Computed values

* RbAgF2 (R-3m, rhombohedral), (10-10)-oriented surface, t_film = 4.7 Å: hybrid DFT (HSE06) calculated min. direct gap 3.526 eV